Calculated properties

Compound, Symmetry, Functional, Bulk modulus K [GPa]
orthorhombic Ag2IrZn8, Immm, PET-MAD-S 1.6 (machine-learned potential), 106
cubic C2SnTi6Tl, Fm-3m, MACE-MPA-0 (machine-learned potential), 132